Computed values

- monoclinic FeRb2Cl2F2 in C2/m, No. 12: r²SCAN+U cell volume per atom 23.0 Å³/atom
- Ti5WRh4 in P4/mmm: DFT-r2SCAN second-order elastic constant C11 235 GPa, second-order elastic constant C12 234 GPa, second-order elastic constant C13 141 GPa, second-order elastic constant C33 328 GPa, second-order elastic constant C44 61.9 GPa, second-order elastic constant C66 68.9 GPa
- tetragonal Li6NBr2Cl in I4/m, No. 87: r²SCAN + spin-orbit coupling valence-band spin splitting Δ_v 0.00 meV, α (VB spin splitting) 0.00 eV Å, spin splitting of the conduction band 0.00 meV, spin-splitting strength α in the conduction band 0.00 eV Å
- orthorhombic potassium manganese trichloride in Pnma, No. 62: r²SCAN+U electron effective mass 2.10 mₑ